* aqueous Si(OH)2F-OSiH3 + H3PO4 reaction (Si–O cleavage, SiO2 cluster model), 3 further explicit waters, etchant at 1 mol/L, an alternative to the lowest path found, associative path: ωB97M-V/C-PCM//B3LYP-D4 (remark: this method missed its lab check) Gibbs free energy barrier at 25 °C (largest rise from the reactants or any preceding minimum) 78.4 kJ mol⁻¹